Calculated properties

We ran DFT-r2SCAN on the Ni-Ag-Al compound NiAg₃Al₆ (#164) and found that its energy of formation is -0.1 eV/atom.
When InGa5As6 (Pm) is calculated with DFT-PBE (remark: doubtful: it includes the strain energy of another functional's geometry), the energy of formation is -0.3 eV/atom.
When In3Ga3Al2Sb8 (Cm) is calculated with DFT (LDA), the energy of formation is -0.1 eV/atom.
When ruthenium nickel silicide (RuNiSi₂) (#4) is calculated with DFT-r2SCAN, the energy of formation is -0.6 eV/atom.